Calculated properties

1. amorphous Ga-Zn oxide (Ga:Zn = 5:1), Ga atom (bonded to 4 O; to 5 O without the defect; 3.84 Å from the defect) at an O vacancy (charge +2; the missing O was bonded to 3 Ga; nearest metals Ga at 2.0 Å, Ga at 2.2 Å, Ga at 2.2 Å, Ga at 3.1 Å and Ga at 3.6 Å): r2SCAN meta-GGA (remark: not checked against measurements; a learned potential made the glass; without the cell's charged background, about 0.2 eV higher per unit of positive charge; with the core hole its sign may differ) initial-state Ga 1s core-level shift (CLS) from the mean Ga binding energy in the defect-free film 0.52 eV, initial-state Ga 1s core-level binding energy shift relative to the same atom in the defect-free structure 0.78 eV
2. amorphous Ga-Zn-O with Ga:Zn = 2:1, Ga atom (bonded to 5 O; 3.87 Å from the defect) at an O vacancy with one H 3.0 Å away (charge -1; as H on metal; the missing O was bonded to 2 Ga and 2 Zn; the metals nearest to the vacant site are Ga at 1.1 Å, Ga at 1.7 Å, Zn at 2.5 Å, Ga at 3.2 Å and Zn at 3.4 Å): r2SCAN meta-GGA (remark: not checked against measurements; a learned potential made the glass; metals trap two of the electrons; includes a lasting rearrangement of the glass; without the cell's charged background, about 0.2 eV higher per unit of positive charge; with the core hole its sign may differ) initial-state Ga 1s core-level shift (CLS) from the mean Ga binding energy in the defect-free film -0.29 eV, initial-state Ga 1s core-level binding energy shift relative to the same atom in the defect-free structure 0.14 eV
3. Ga2O3 with an amorphous structure, Ga atom (bonded to 4 O; 3.94 Å from the defect) at an O vacancy (charge +2; the missing O was bonded to 3 Ga; nearest metals Ga at 1.6 Å, Ga at 2.0 Å, Ga at 2.1 Å, Ga at 3.6 Å and Ga at 3.6 Å): r2SCAN meta-GGA (remark: not checked against measurements; a learned potential made the glass; includes a lasting rearrangement of the glass; without the cell's charged background, about 0.2 eV higher per unit of positive charge; with the core hole its sign may differ) initial-state Ga 1s core-level shift (CLS) from the mean Ga binding energy in the defect-free film 0.13 eV, initial-state Ga 1s core-level binding energy shift relative to the same atom in the defect-free structure -0.17 eV